According to r2SCAN, with HSE06's ε∞, Be15FeO16 (Cm) has a wavenumber of the highest vibrational mode at the Brillouin zone center with TO–LO splitting of 1080 cm⁻¹.